Simulation summary

r2SCAN+rVV10 shifted to the HSE06 gap predicts that C$_{10}$H$_{16}$O$_3$ (P2$_1$) has a refractive index at 589 nm in a direction 23° from the a axis of 1.55, a b-axis refractive index at 589 nm of 1.59 and a n at 589 nm along the indicatrix axis 24° from the crystallographic c axis of 1.60. r2SCAN+rVV10 gives C$_{13}$H$_9$ClOS (P2$_1$) a 44 component of the elastic stiffness tensor in Voigt notation of 11.6 GPa, a 55 component of the elastic stiffness tensor in Voigt notation of 4.4 GPa, a 66 component of the elastic stiffness tensor in Voigt notation of 4.0 GPa, a 15 component of the elastic stiffness tensor in Voigt notation of 1.4 GPa, a 25 component of the elastic stiffness tensor in Voigt notation of 1.4 GPa and a 35 component of the elastic stiffness tensor in Voigt notation of 0.7 GPa.